Calculated properties

At the PBE level, Ta2O5 (Cmmm) shows an energy per atom referenced to the Pmmn structure of 0.18 meV atom⁻¹.
According to r2SCAN+rVV10, HfZrO4 (P2_1/c) (remark: doubtful: it includes the strain energy of another functional's geometry) has an energy per atom referenced to the Pmmn structure of 28.44 meV atom⁻¹.
At the EAM (force field) level, Ni3Fe (Fm-3m) shows an energy per atom referenced to the Pmmn structure of 91.85 meV atom⁻¹.